| formula | space group | system | theory | remark | result |
|---|---|---|---|---|---|
| amorphous In-Ga mixed oxide with a molar In-to-Ga ratio of 1:2 | - | O atom (bonded to 2 In and 2 Ga; 3.88 Å from the defect) at interstitial H (charge -1; as a hydroxyl; nearest metals Ga at 2.5 Å, In at 2.7 Å, Ga at 3.1 Å, In at 3.2 Å and Ga at 3.2 Å) | HSE06 on r2SCAN geometries | such values missed their lab check; a learned potential made the glass; the structure isn't a minimum in HSE06; metals trap two of the electrons, and in HSE06 such forms are almost never as stable as charge +1; includes a lasting rearrangement of the glass | quadrupole coupling C_Q of ¹⁷O -2.08 MHz |
| hexagonal La2O3 | - | H interstitial defect next to a substitutional Al impurity at the La site, charge 0, spin 1/2, about C1 symmetry, nucleus: O with 4 La at 2.33 to 2.39 Å, 2.39 Å from the atom with the most spin | r2SCAN on HSE06 geometries | this charge is never the stable one; the cell is far too small for this state; in a test radical the isotropic part was over 25% off the all-electron value | isotropic ¹⁷O hyperfine coupling a -4.17 MHz; axial ¹⁷O hyperfine coupling b (A∥ = a + 2b) -4.00 MHz |
| 4H-SiC(0001), with one OH on each top Si atom | - | band of the symmetric Mo-O stretch of O bonded to Mo (one mode per cell) at the reacting site after the step O-H* + MoO2Cl2 → O-MoO2Cl* + HCl, 1.0 nm² cell | rev-vdW-DF2 | an idealized termination; the product may have lower forms | mean length of the stretching bonds 1.698 Å |
| the gas-phase protolysis SiF4 + CH3SH → SiF3SCH3 + HF | - | - | CCSD(T)//ωB97X-D3(BJ) | - | reaction enthalpy at 298 K 93.9 kJ/mol |
| baddeleyite-type HfO2 | - | substitutional Y impurity at the Hf site next to a substitutional Ta impurity at the Hf site, charge -1, spin 1/2, about C1 symmetry, nucleus: Hf with 7 O at 2.01 to 2.28 Å, 3.4 Å from the atom with the most spin | HSE06 hybrid DFT | - | net spin on the atom (in its Voronoi cell) 0.010 electrons; net d spin on the atom (in its PAW sphere) 0.009 electrons |
| added rhodium atom in amorphous SiO2 of normal density made by bond switching | - | charge +2, Fermi level at mid-gap, mean over cells' lowest sites | HSE06 on r2SCAN geometries | not checked against measurements; the glass is a bond-switching model | solution energy (against a free Rh atom) 0.57 eV |
| aqueous oxidation of the Si-Si bond of Si(OH)3-SiH2BH3⁻ (a cluster model of boron-doped silicon) by HO2⁻ | - | 3 further explicit waters, etchant at 1 mol/L, multistep oxidation | PBE0-D3(BJ)/SMD//B3LYP-D4 | this method missed its lab check; continuum solvation is poor at so high a charge | Gibbs energy of the reactant complex relative to the separated reactants (25 °C) -0.8 kJ/mol; Gibbs energy of the first transition state relative to the separated reactants (Si-O forms, 25 °C) 60.6 kJ/mol; Gibbs energy of the intermediate relative to the separated reactants (adduct, 25 °C) 31.4 kJ/mol; Gibbs energy of the second transition state relative to the separated reactants (Si-O forms, Si-Si breaks, O-O breaks and H transfer, 25 °C) 44.4 kJ/mol; Gibbs energy of the product complex relative to the separated reactants (25 °C) -527.6 kJ/mol |
| gaseous LiBr | - | name: lithium bromide | binary-encounter-Bethe (BEB) theory on G0W0 levels//ωB97X-D3(BJ) | not checked against measurements | electron-impact ionization rate coefficient (Maxwellian electrons, kT = 2 eV) 6.8e-16 m³/s; electron-impact ionization rate coefficient (Maxwellian electrons, kT = 3 eV) 4.3e-15 m³/s; electron-impact ionization rate coefficient (Maxwellian electrons, kT = 5 eV) 2.1e-14 m³/s; electron-impact ionization rate coefficient (Maxwellian electrons, kT = 10 eV) 7.9e-14 m³/s |
| CdTe | - | substitutional Re impurity at the Cd site, charge +1 | r2SCAN meta-GGA | such values missed their lab check, which had only other elements | initial-state Te 3d binding-energy shift from the perfect crystal (mean over 4 atoms 2.6 Å from the defect's centre) 0.68 eV; initial-state Cd 3d binding-energy shift from the perfect crystal (mean over 11 atoms 4.6 Å from the defect's centre) 0.28 eV |
| gaseous GaBr | - | name: gallium monobromide | G0W0@ωB97X-D3(BJ)//ωB97X-D3(BJ) | - | binding energy of occupied level 1 (counted from the highest, with levels of like energy grouped) 9.5 eV |
| rhombohedral LaAlO3 | - | La vacancy next to a substitutional N impurity at the O site, in its lowest form at each charge | HSE06 hybrid DFT | rough, as the host's stress is far from linear; not checked against measurements | relaxation volume (charge +1, Fermi level at the valence band top) 3.1 Å³; relaxation volume (charge +1, Fermi level at the conduction band bottom) 1.6 Å³ |
| clean (110) face of GaAs | - | reaction SbH3(g) → SbH2* + H* (dissociative adsorption; SbH2 goes to the Ga atom and H to the As atom) at two bonded surface atoms (bare Ga and bare As), 1.35 nm² cell | r2SCAN+rVV10 | not checked against measurements | adsorption energy before reaction (negative if bound) -0.67 eV; reaction energy (from the separated reactants to the product) -0.40 eV; reaction energy (from the separated reactants to the product, at the best site found) -1.04 eV |
| alpha-quartz SiO2 | - | Na interstitial defect next to a substitutional Al impurity at the Si site, charge +1, spin 1/2, about C1 symmetry, nucleus: Na with 6 O at 2.18 to 2.55 Å, part of the defect, 3.45 Å from the atom with the most spin | PBEsol on HSE06 geometries | HSE06, which gave the structure, may spread the hole too far; the isotropic part lacks core polarization | isotropic ²³Na hyperfine coupling a -0.14 MHz; axial ²³Na hyperfine coupling b (A∥ = a + 2b) 0.29 MHz |
| bare Mo(110) | - | band of the symmetric Mo-C stretch of CH3 bonded to three Mo (one mode per cell) at the reacting site before the step Me* + H* → CH4 (earlier: CH4 dissociates at a bond to H), 1.1 nm² cell | DFT (PBEsol) | - | mean length of the stretching bonds 2.308 Å |
| gas-phase dissociative ionization e⁻ + ScEt3 → ScEt2⁺ (rearranged) + C2H5 + 2 e⁻ | - | - | r2SCAN-D4//ωB97X-D3(BJ) | not checked against measurements | thermochemical threshold energy at 0 K 7.90 eV |
| non-crystalline HfF4 | - | reaction Hf* + 4 F* + 4 Si(CH3)3(OCH3)(g) → Hf vacancy + Hf(OCH3)4(g) + 4 SiF(CH3)3(g) at a top Hf atom (originally bonded to 6 F), 1.39 nm² cell | RPBE//r2SCAN+rVV10 | r2SCAN+rVV10 missed its lab check on which materials etch; one site of one small amorphous model | overall reaction energy per atom removed 0.35 eV |
| cubic ScN | No. 225 | in shear on (110) along [1-10], other stresses relaxed | r2SCAN meta-GGA | on a k-mesh that may miss the band edges; past the first instability in r2SCAN | calculated band gap (at 28% shear strain) 0.19 eV; calculated band gap (at 31.5% shear strain) 0.25 eV; calculated band gap (at 35% shear strain) 0.32 eV |
| tetragonal BaTiO3 | No. 99 | Pd interstitial defect | HSE06 hybrid DFT | the perfect host is probably unstable at 0 K; a lower state may be missing; this method missed its lab check on levels | zero phonon line (hole capture at charge +1) 2.93 eV; relaxation energy (hole capture at charge +1) 1.30 eV; mean phonon energy (hole capture at charge +1) 64 meV; lower bound on the Huang Rhys factor (hole capture at charge +1) 20.4; classical barrier to nonradiative capture (hole capture at charge +1) 0.51 eV; emission peak if radiative (hole capture at charge +1) 1.63 eV |
| reaction Ir(MeCp)(chd)* + O* → Ir(cyclo[CH2CHCHCHCHCH])(MeCp)* + OH* on Ir(211) precovered with 7.7 O per nm² | - | 1.82 nm² cell, chd: 1,3-cyclohexadiene | r2SCAN+rVV10//rev-vdW-DF2 | the same calculation in rev-vdW-DF2 missed its lab check on clean surfaces' barriers; an adsorbate's ring lies on the surface, and has nearly left its metal; an adsorbed state may be short-lived; the barrier may be far too high, as the path may not begin at the reactant's lowest pose | activation barrier from the separately adsorbed reactants 1.12 eV |
| cubic PtAl2 | No. 225 | freestanding 1.46-nm-thick (110)-oriented thin film, 7 atomic layers | r2SCAN meta-GGA | this method missed its lab check on elements' work functions | work function 4.59 eV |
| amorphous Si2N2O surface bearing 1.7 NH2 groups, 3.4 OH groups and 3.4 NH groups per square nanometer | - | etch step (*NH)(*O)SiF2 + HCl(g) → (*NH)SiClF2 + *OH (HCl breaking the Si-O back bond; once the site has reacted with 1 HF), at the Si that starts bonded to F at 1.58, F at 1.60, O at 1.62 and N at 1.68 Å, whose 1.62 Å bond breaks, 1.18 nm² cell | r2SCAN+rVV10 | not checked against measurements; one patch of a glass that a learned potential made; one site of one small amorphous model; the surface is metastable, as it has a lower form | reaction energy (from the separated reactants to the product, at the best site found) -0.23 eV |
| fluorinated α-Al2O3(0001), θ(F) = 10.2 nm⁻² | - | reaction Al* + 3 F* + H2O(g) → Al vacancy + AlF2(OH)(g) + HF(g) at a top Al atom (originally bonded to 3 F and 3 O), in a rebuilt form of the surface, 1.37 nm² cell | RPBE//r2SCAN+rVV10 | r2SCAN+rVV10 missed its lab check on which materials etch; the surface has many rebuilt forms, and lower ones may exist | overall reaction energy per atom removed 3.24 eV |
| AlN | - | substitutional Ru impurity at the Al site, charge -1, spin 1, about C3v symmetry, nucleus: N with 3 Al at 1.82 to 1.85 Å and 1 Ru at 2.12 Å, 2.12 Å from the atom with the most spin, mean of 3 alike | DD-PBE0 on HSE06 geometries | the ground state is unsure | isotropic ¹⁴N hyperfine coupling a 3.51 MHz; axial ¹⁴N hyperfine coupling b (A∥ = a + 2b) -1.38 MHz; quadrupole coupling eQVzz/h of ¹⁴N 0.89 MHz; net spin on the atom (in its Voronoi cell) 0.103 electrons |
| P21/c monoclinic phase of ZrO2 with Sc dopants on 6.25% of cation sites and W co-dopants on 3.12% | - | stress-free, one quasi-random Zr29Sc2WO64 cell | r2SCAN+rVV10 | not checked against measurements | mean optical permittivity 4.94 |